A substitutional bismuth impurity at the molybdenum site (site 1 of 2) in molybdenum mononitride [P6₃/mmc] (substituted fraction x = 1/16) was studied in PET-OMat-S (machine-learned potential), where its substitution energy E_sub equals 6.38 eV.
Within DFT (PBEsol), As₂Ga₃P [P3m1] is found to have a length of lattice vector a of 3.950 Å and a lattice parameter c of 9.678 Å.
Within PBE+D3(BJ), MgCd2Cl6 [P-31m] is found to have an ε_s of 6.6.
FeB-type lanthanum monosilicide was studied in PBE+D3(BJ) (remark: doubtful: it includes the strain energy of another functional's geometry), where its ΔE_f equals -0.79 eV/atom. In experiments on LaSi (Pnma), the formation enthalpy is -130 kJ/mol (298 K).